At the HSE06 on r2SCAN+rVV10 geometries level, HfS2 (P-3m1) with P on 5.56% of the S sites (1.7×10²¹ cm⁻³) (layered bulk crystal, periodic neutral dopants, pristine r2SCAN+rVV10 cell, no SOC) (remark: not checked against measurements) shows a theoretical energy gap of the pure host crystal of 1.851 eV and a theoretical E_LUMO − E_HOMO of the doped cell over the sampled k-points of 0.427 eV. At the rev-vdW-DF2 level, the band of the Si-O stretch of O bonded to Hf and Si (mixed with the Hf-O stretch of O bonded to Hf and Si; one mode per cell) at the reacting site after the step O-H* + Hf(OiPr)4 → O-Hf(OiPr)3* + iPrOH on Q³ α-cristobalite SiO2(101) surface (4.9 SiOH nm⁻²) (cell area 1.6 nm²) (remark: not checked against measurements; the product may have lower forms) shows an IR band intensity per simulation cell (electric field along the surface normal) of 260 km/mol. According to PBEsol on HSE06 geometries, the hydrogen–fluorine complex (H_i–F_O) in o-HfO2 in No. 29 (charge -1, spin 1/2, on the O site with 3 Hf at a mean 2.10 Å, about C1 symmetry, nucleus: O with 3 Hf at 2.07 to 2.15 Å, 2.07 Å from the atom with the most spin) (remark: this charge is never the stable one; the electron may be partly the host's own) has a ¹⁷O A_iso of -8.32 MHz, an anisotropic part b of the ¹⁷O hyperfine interaction (A∥ = a_iso + 2b) of -4.71 MHz, an eQV_zz/h at the ¹⁷O nucleus of 1.54 MHz and a N↑ − N↓ in the atom's Voronoi cell of 0.063 electrons. According to DFT (r2SCAN), Ru in No. 225 (pure shear stress on the (111) plane in the [11-2] direction) (remark: past the first instability in r2SCAN) has an E_strain at shear strain γ = 10.5% of 70.0 meV per atom, an E_strain at shear strain γ = 14% of 123.2 meV per atom, an E_strain at shear strain γ = 17.5% of 187.0 meV per atom, an E_strain at shear strain γ = 21% of 257.3 meV per atom and an E_strain at shear strain γ = 24.5% of 328.2 meV per atom. At the RPBE level, a single Ti adatom on Cu(110) under 1.5% of biaxial compression (remark: the same calculation in r2SCAN+rVV10 missed its lab check on metal adatoms) shows an E_b of the adatom relative to the free atom (negative = bound) of -3.566 eV. According to G0W0@ωB97X-D3(BJ)//ωB97X-D3(BJ), gaseous HfCl2(NMe2) (name: dichloro(dimethylamido)hafnium) (remark: not checked against measurements) has a binding energy of occupied level 1 counted down from the HOMO, degenerate levels counted once of 7.0 eV, a binding energy of occupied level 2 counted down from the HOMO, degenerate levels counted once of 9.3 eV, a binding energy of occupied level 3 counted down from the HOMO, degenerate levels counted once of 11.6 eV, a binding energy of occupied level 4 counted down from the HOMO, degenerate levels counted once of 11.9 eV, a binding energy of occupied level 5 counted down from the HOMO, degenerate levels counted once of 12.0 eV and a binding energy of occupied level 6 counted down from the HOMO, degenerate levels counted once of 12.5 eV. At the harmonic transition-state theory on r2SCAN+rVV10//rev-vdW-DF2 level, bond scission in CH3OH* to give CH3* and OH* on Mo(110) with a pre-existing CO adlayer of density 7.1 nm⁻² (surface cell area 1.12 nm²) (remark: the same calculation in rev-vdW-DF2 missed its lab check on clean surfaces' barriers; a lower path, on which other bonds change too, may exist) shows a log10 of the forward rate constant in s⁻¹ at 200 °C of 2.2, a log10 of the forward rate constant in s⁻¹ at 300 °C of 4.3, a log10 of the forward rate constant in s⁻¹ at 400 °C of 5.8 and a log10 of the site-normalized backward rate constant in s⁻¹ at unit coverages, 300 °C of -9.8. At the PBE0-D3(BJ)//ωB97X-D3(BJ) level, the gas-phase reaction Ru(C2H5)Cp(CO)2 + Si(CH3)(OSiH3)3 → Ru(CH3)Cp(CO)2 + Si(OSiH3)3(CH2CH3) (second reactant: a molecular model of a methyl; surface modeled: a low-k organosilicate) (remark: not checked against measurements) shows a ΔH_rxn at 298 K of 6.1 kJ mol⁻¹. According to optB86b-vdW, a bilayer of SnSSe (S-Sn-Se from the bottom) on SnSSe (Se-Sn-S from the bottom) in AcB AcB stacking (stacking sequence read from the bottom up, capital letters denote anions) (remark: not checked against measurements; sensitive to the choice of valence shells) has a relative stacking energy, referenced to AcB CbA of -25.62 meV per unit cell and an interlayer gap Δz between the interfacial atomic planes of 2.823 Å. According to PBEsol on HSE06 geometries, substitutional beryllium (Be_Si) in Si (charge -1, spin 1/2, about Cs symmetry, nucleus: Si with 4 Si at 2.36 to 2.37 Å, 3.91 Å from the atom with the most spin) (remark: probably depends on the cell's size; the isotropic part lacks core polarization) has a ²⁹Si isotropic hyperfine coupling constant of -4.98 MHz and a ²⁹Si dipolar hyperfine coupling T (A∥ = a_iso + 2T) of -2.93 MHz. According to hybrid DFT (HSE06), Hf on Al's site next to interstitial H in α-Al2O3 in R-3c (net spin 0 μB at charge +2 and 1 μB at charge +1, in a metastable form at charge +2) (remark: one charge is never the lowest (negative U); the pair isn't bound at some charges; such energies were too low in their lab check) has a vertical emission energy for radiative electron capture at charge state +2 of 0.87 eV, a Franck-Condon photoionization energy for electron release from charge +1 of 7.70 eV, a vertical optical emission energy, defect to valence band, charge +1 before capture of 0.41 eV and a vertical excitation energy from the VBM to the defect level, initial charge state +2 of 7.25 eV. At the r2SCAN+rVV10 level, the band of the antisymmetric N-H stretch of hydrogen-bonded NH2 bonded to Al (one mode per cell) at the reacting site before the step N-H* + N-Hf(NH2)3* → (N)2Hf(NH2)2* + NH3 (earlier: HfCl4 binds at N-H and loses Cl as HCl, then NH3 replaces the grafted group's Cl with NH2, releasing HCl (three times)) on AlN(10-10), with one NH2 on each top Al and one H on each top N (0.9 nm² cell) shows an average interatomic distance in the bonds that stretch of 1.015 Å and a Cartesian force constant of the bonded pair projected onto the bond axis of 40.6 eV/Å².